First-principles data

Calculations on tetrakis(dimethylamido)titanium adsorbed on a full inhibitor layer of acetic acid (bound by AcOH + OH* → C2H3O2* + H2O; 4.1 per nm²), less one molecule per cell, on amorphous TiO2 with 4.1 OH per nm² (1.46 nm² cell) with transition-state theory on HSE06-D3(BJ)//r2SCAN+rVV10 (remark: not checked against measurements; one patch of a glass that a learned potential made; with estimated vibrations) yield an Arrhenius activation energy for molecular desorption (250 °C) of 0.90 eV, a lg(k_des/s⁻¹), molecular desorption, T = 150 °C of 8.0, a lg(k_des/s⁻¹), molecular desorption, T = 250 °C of 10.1 and a lg(k_des/s⁻¹), molecular desorption, T = 350 °C of 11.5.
With transition-state theory on optB88-vdW//r2SCAN+rVV10, we obtain for tris(acetylacetonato)ruthenium adsorbed on a full inhibitor layer of acetic acid (bound by AcOH + OH* → C2H3O2* + H2O; 3.4 per nm²), less one molecule per cell, on non-crystalline SiO2 with 4.1 surface OH groups per square nanometer (1.45 nm² cell) (remark: not checked against measurements; crowded by its periodic images; one patch of a glass that a learned potential made; the slab has a lower form; with estimated vibrations) an Arrhenius activation energy for molecular desorption (250 °C) of 1.50 eV, a lg(k_des/s⁻¹), molecular desorption, T = 150 °C of 1.4, a lg(k_des/s⁻¹), molecular desorption, T = 250 °C of 4.9 and a lg(k_des/s⁻¹), molecular desorption, T = 350 °C of 7.1.
With transition-state theory on r2SCAN+rVV10, we obtain for dichlorobis(cyclopentadienyl)hafnium adsorbed on amorphous Al2O3 with 7.2 OH per nm² (1.11 nm² cell) (remark: not checked against measurements; one patch of a glass that a learned potential made; the slab has a lower form) an Arrhenius activation energy for molecular desorption (250 °C) of 1.28 eV, a log10 of the attempt frequency for molecular desorption in s⁻¹ at 250 °C of 18.5, a lg(k_des/s⁻¹), molecular desorption, T = 150 °C of 3.2, a lg(k_des/s⁻¹), molecular desorption, T = 250 °C of 6.2, a lg(k_des/s⁻¹), molecular desorption, T = 350 °C of 8.1 and a lg(k_des/s⁻¹), molecular desorption, T = 450 °C of 9.5.
Calculations on (cyclopentadienyl)tris(dimethylamido)hafnium adsorbed on a full inhibitor layer of aniline (bound by aniline → C6H6N* + ½ H2; 1.9 per nm²) on clean Ru(0001) (1.57 nm² cell) with transition-state theory on optB88-vdW//r2SCAN+rVV10 (remark: not checked against measurements; with estimated vibrations) yield an Arrhenius activation energy for molecular desorption (250 °C) of 1.12 eV, a lg(k_des/s⁻¹), molecular desorption, T = 150 °C of 5.7, a lg(k_des/s⁻¹), molecular desorption, T = 250 °C of 8.3 and a lg(k_des/s⁻¹), molecular desorption, T = 350 °C of 10.0.
Calculations on GeH4 adsorbed on non-crystalline HfO2 with 6.7 surface OH groups per square nanometer (1.19 nm² cell) with transition-state theory on ωB97M-V//r2SCAN+rVV10 (remark: not checked against measurements; one patch of a glass that a learned potential made) yield an Arrhenius activation energy for molecular desorption (250 °C) of 0.35 eV, a lg(k_des/s⁻¹), molecular desorption, T = 150 °C of 9.8, a lg(k_des/s⁻¹), molecular desorption, T = 250 °C of 10.6, a lg(k_des/s⁻¹), molecular desorption, T = 350 °C of 11.1 and a lg(k_des/s⁻¹), molecular desorption, T = 450 °C of 11.5.
Calculations on MoCl5 adsorbed on a full inhibitor layer of acetic acid (bound by AcOH + OH* → C2H3O2* + H2O; 5.7 per nm²) on wurtzite CoO(0001) with 5.7 bridging OH per nm² (a model of cobalt's native oxide) (1.40 nm² cell) with transition-state theory on rev-vdW-DF2//r2SCAN+rVV10 (remark: not checked against measurements; its electronic state is in doubt; the adsorbed precursor is ionized, so this holds only at about one per cell; this method nearly closes the oxide's gap; with estimated vibrations) yield an Arrhenius activation energy for molecular desorption (400 °C) of 0.78 eV, a lg(k_des/s⁻¹), molecular desorption, T = 250 °C of 9.0, a lg(k_des/s⁻¹), molecular desorption, T = 400 °C of 10.7 and a lg(k_des/s⁻¹), molecular desorption, T = 550 °C of 11.7.
Calculations on (cyclopentadienyl)tris(dimethylamido)hafnium adsorbed on Cu2O(100) model of the Cu native oxide, with 5.6 bridging OH sites per nm² (1.43 nm² cell) with transition-state theory on optB88-vdW//r2SCAN+rVV10 (remark: not checked against measurements) yield an Arrhenius activation energy for molecular desorption (250 °C) of 1.17 eV, a lg(k_des/s⁻¹), molecular desorption, T = 150 °C of 5.6, a lg(k_des/s⁻¹), molecular desorption, T = 250 °C of 8.3, a lg(k_des/s⁻¹), molecular desorption, T = 350 °C of 10.1 and a lg(k_des/s⁻¹), molecular desorption, T = 450 °C of 11.4.
Calculations on HfI4 adsorbed on clean W(110) (1.13 nm² cell) with transition-state theory on optB88-vdW//r2SCAN+rVV10 (remark: not checked against measurements) yield an Arrhenius activation energy for molecular desorption (250 °C) of 4.53 eV, a lg(k_des/s⁻¹), molecular desorption, T = 150 °C of -36.0, a lg(k_des/s⁻¹), molecular desorption, T = 250 °C of -25.7, a lg(k_des/s⁻¹), molecular desorption, T = 350 °C of -18.7 and a lg(k_des/s⁻¹), molecular desorption, T = 450 °C of -13.7.
With transition-state theory on HSE06-D3(BJ)//r2SCAN+rVV10, we obtain for bis(ethylcyclopentadienyl)ruthenium adsorbed on a full inhibitor layer of bis(dimethylamino)dimethylsilane (bound by SiMe2(NMe2)2 + H* → SiC4H12N* + C2H7N; 2.3 per nm²), less one molecule per cell, on hydroxylated ZrO2(-111) in the monoclinic phase, with 4.5 bridging OH/nm² (1.33 nm² cell) (remark: not checked against measurements; with estimated vibrations) an Arrhenius activation energy for molecular desorption (250 °C) of 1.24 eV, a lg(k_des/s⁻¹), molecular desorption, T = 150 °C of 3.5, a lg(k_des/s⁻¹), molecular desorption, T = 250 °C of 6.3 and a lg(k_des/s⁻¹), molecular desorption, T = 350 °C of 8.2.
Calculations on ethanol adsorbed on pristine (100) surface of TiN (1.16 nm² cell) with transition-state theory on r2SCAN+rVV10 (remark: not checked against measurements) yield an Arrhenius activation energy for molecular desorption (250 °C) of 0.79 eV, a log10 of the attempt frequency for molecular desorption in s⁻¹ at 250 °C of 16.7, a lg(k_des/s⁻¹), molecular desorption, T = 150 °C of 7.2, a lg(k_des/s⁻¹), molecular desorption, T = 250 °C of 9.0, a lg(k_des/s⁻¹), molecular desorption, T = 350 °C of 10.2 and a lg(k_des/s⁻¹), molecular desorption, T = 450 °C of 11.1.
Calculations on bis(cyclopentadienyl)dihydridomolybdenum adsorbed on a full inhibitor layer of aniline (bound by aniline → C6H6N* + ½ H2; 2.6 per nm²) on clean Mo(110) (1.54 nm² cell) with transition-state theory on optB88-vdW//r2SCAN+rVV10 (remark: not checked against measurements; with estimated vibrations) yield an Arrhenius activation energy for molecular desorption (250 °C) of 0.74 eV, a lg(k_des/s⁻¹), molecular desorption, T = 150 °C of 8.2, a lg(k_des/s⁻¹), molecular desorption, T = 250 °C of 9.9 and a lg(k_des/s⁻¹), molecular desorption, T = 350 °C of 11.0.
With transition-state theory on ωB97M-V//r2SCAN+rVV10, we obtain for (1,3-cyclohexadiene)(p-cymene)ruthenium adsorbed on a full inhibitor layer of acetic acid (bound by AcOH + NH2* → C2H3O2* + NH3; 4.3 per nm²), less one molecule per cell, on amorphous Si3N4 with 4.3 NH2 and 4.3 NH per 100 Å² of surface (1.16 nm² cell) (remark: not checked against measurements; one patch of a glass that a learned potential made; the slab has a lower form; with estimated vibrations) an Arrhenius activation energy for molecular desorption (250 °C) of 1.16 eV, a lg(k_des/s⁻¹), molecular desorption, T = 150 °C of 5.1, a lg(k_des/s⁻¹), molecular desorption, T = 250 °C of 7.8 and a lg(k_des/s⁻¹), molecular desorption, T = 350 °C of 9.5.
Calculations on H2 adsorbed on a-Ta2O5 (4.7 OH nm⁻²) with adsorbed Mo(CO)5 formed from Mo(CO)6 by release of CO (1.27 nm² cell) with transition-state theory on r2SCAN+rVV10 (remark: not checked against measurements; one patch of a glass that a learned potential made; the slab has a lower form) yield an Arrhenius activation energy for molecular desorption (250 °C) of 0.03 eV, a log10 of the attempt frequency for molecular desorption in s⁻¹ at 250 °C of 12.7, a lg(k_des/s⁻¹), molecular desorption, T = 150 °C of 12.3, a lg(k_des/s⁻¹), molecular desorption, T = 250 °C of 12.4, a lg(k_des/s⁻¹), molecular desorption, T = 350 °C of 12.4 and a lg(k_des/s⁻¹), molecular desorption, T = 450 °C of 12.4.
Calculations on HfCl4 adsorbed on a full inhibitor layer of acetic acid (bound by AcOH → C2H3O2* + H*; 3.2 per nm²) on pristine C54-TiSi2(001) (1.57 nm² cell) with transition-state theory on optB88-vdW//r2SCAN+rVV10 (remark: not checked against measurements; the slab has a lower form; with estimated vibrations) yield an Arrhenius activation energy for molecular desorption (250 °C) of 1.59 eV, a lg(k_des/s⁻¹), molecular desorption, T = 150 °C of -1.4, a lg(k_des/s⁻¹), molecular desorption, T = 250 °C of 2.3 and a lg(k_des/s⁻¹), molecular desorption, T = 350 °C of 4.7.
Calculations on RuO4 adsorbed on a full inhibitor layer of diethyl sulfide (bound by Et2S → C4H9S* + ½ H2; 2.7 per nm²) on clean Cu(111) (1.48 nm² cell) with transition-state theory on optB88-vdW//r2SCAN+rVV10 (remark: not checked against measurements; the inhibitors move aside, over an unknown barrier; with estimated vibrations) yield an Arrhenius activation energy for molecular desorption (250 °C) of 2.74 eV, a lg(k_des/s⁻¹), molecular desorption, T = 150 °C of -15.6, a lg(k_des/s⁻¹), molecular desorption, T = 250 °C of -9.4 and a lg(k_des/s⁻¹), molecular desorption, T = 350 °C of -5.1.